First-principles data

Crystal & Symmetry & Theory & Remark & Formation energy [eV per atom] \\
\hline
Y2MnPt9 & I4/mmm & PBEsol & not the ground state & -0.72 \\